Relaxed structures from a DFT study of the aqueous cleavage of the Ge-Ge bond of GeH3-GeH3 (a cluster model of germanium) by water (helped by NH3); 3 further explicit waters

They can include metastable forms and fragments. Learned potentials proposed many of the starting structures.

The reactants' complex (2 Ge, 17 H, 1 N and 4 O atoms, singlet), relaxed in B3LYP-D4 in a continuum of water:
24
pbc="F F F"
Ge -2.711 -0.929 0.425
Ge -1.639 1.22 0.814
O 2.892 1.532 0.004
N -0.386 -0.133 -2.743
O 1.73 -0.742 -1.167
O 1.137 -1.466 1.401
O 1.82 0.921 2.57
H -4.035 -1.023 1.213
H -1.807 -2.095 0.877
H -3.025 -1.125 -1.073
H -1.294 1.387 2.309
H -0.343 1.358 -0.003
H -2.593 2.365 0.412
H 2.555 1.422 0.919
H 2.521 0.757 -0.472
H -0.257 -0.341 -3.736
H -1.235 -0.621 -2.446
H -0.588 0.867 -2.674
H 0.944 -0.537 -1.78
H 2.297 -1.355 -1.658
H 0.193 -1.682 1.444
H 1.307 -1.259 0.447
H 1.005 1.429 2.703
H 1.511 0.049 2.216

The products' complex (2 Ge, 17 H, 1 N and 4 O atoms, singlet), relaxed in B3LYP-D4 in a continuum of water:
24
pbc="F F F"
Ge 0.754 0.473 2.374
Ge 2.86 -0.602 -1.121
O -2.921 2.045 -1.542
N -0.304 -2.426 0.12
O -2.988 0.826 1.033
O -0.218 1.776 -1.212
O -0.301 0.139 0.929
H 1.375 1.853 2.115
H 1.81 -0.641 2.452
H -0.154 0.485 3.616
H 2.854 0.674 -0.265
H 2.769 -1.836 -0.209
H 1.661 -0.585 -2.085
H -3.231 1.446 -2.237
H 4.165 -0.665 -1.937
H -2.037 0.568 1.059
H -0.16 -2.479 -0.891
H 0.446 -2.972 0.55
H -1.179 -2.915 0.321
H -3.083 1.248 0.153
H -0.191 1.16 -0.431
H -1.935 1.942 -1.536
H 0.299 1.327 -1.898
H -0.292 -0.841 0.643

An intermediate (2 Ge, 17 H, 1 N and 4 O atoms, singlet), relaxed in B3LYP-D4 in a continuum of water:
24
pbc="F F F"
Ge 0.234 0.529 3.318
Ge 1.287 2.05 -0.785
O 0.785 -2.33 0.542
N 0.644 -1.419 -2.116
O 0.007 0.06 1.562
O -1.618 0.26 -2.144
O -2.439 -0.275 0.424
H -0.425 1.902 3.527
H 1.743 0.568 3.604
H -0.483 -0.591 4.079
H 2.178 1.279 -1.874
H 0.152 2.465 -1.847
H 2.083 3.43 -0.916
H 0.098 -2.981 0.754
H 0.494 -1.493 0.988
H 1.453 -0.805 -2.275
H 0.638 -2.163 -2.82
H -0.23 -0.841 -2.187
H 0.441 0.716 0.937
H -1.588 -0.127 0.91
H -1.141 1.108 -2.086
H -1.968 0.109 -1.23
H -3.054 0.38 0.787
H 0.708 -1.83 -1.153
